Computed values

transition-state theory on optB88-vdW//r2SCAN+rVV10 gives H2 adsorbed on methylated amorphous SiO2 (a model of SiOCH), with 2.8 Si-CH3 and 1.4 OH per nm², carrying the product of O-H* + RuCpEt(CO)2 → O-RuEt(CO)2* + CpH (surface cell area 1.45 nm², p = 10 Pa) (remark: not checked against measurements; one patch of a glass that a learned potential made; the adsorbed molecule has a nearly broken bond; the slab may have a lower form) a log10 of the equilibrium fractional coverage by the intact molecule, ignoring reactions (250 °C) of -11.8.

transition-state theory on rev-vdW-DF2//r2SCAN+rVV10 gives MoOCl4 adsorbed on a full inhibitor layer of acetylacetone (enol) (bound by Hacac → C5H7O2* + ½ H2; 3.4 per nm²) on bare TiN(100) (1.78 nm² cell, gas at 10 Pa) (remark: not checked against measurements; each molecule is taken to wait as the bound ion; its electronic state is in doubt; the adsorbed precursor is ionized, so this holds only at about one per cell; with estimated vibrations) a log10 of the equilibrium fractional coverage by the intact molecule, ignoring reactions (400 °C) of 0.0.

transition-state theory on HSE06-D3(BJ)//r2SCAN+rVV10 predicts that HfCl4 adsorbed on a full inhibitor layer of trichloro(propyl)silane (bound by Si(nPr)Cl3 + H* → SiC3H7Cl2* + HCl; 2.6 per nm²), less one molecule per cell, on a-Si3N4 slab terminated by NH2 (4.3 nm⁻²) and NH (4.3 nm⁻²) (surface cell area 1.16 nm², p = 10 Pa) (remark: not checked against measurements; one patch of a glass that a learned potential made; the slab has a lower form; with estimated vibrations) has a log10 of the equilibrium fractional coverage by the intact molecule, ignoring reactions (250 °C) of -8.4.

transition-state theory on rev-vdW-DF2//r2SCAN+rVV10 gives tricarbonyl(2,3-dimethylbutadiene)ruthenium adsorbed on a full inhibitor layer of acetic acid (bound by AcOH → C2H3O2* + ½ H2; 7.6 per nm²) on bare Ru(0001) surface (surface cell area 1.57 nm², p = 10 Pa) (remark: not checked against measurements; with estimated vibrations) a log10 of the equilibrium fractional coverage by the intact molecule, ignoring reactions (250 °C) of -11.9.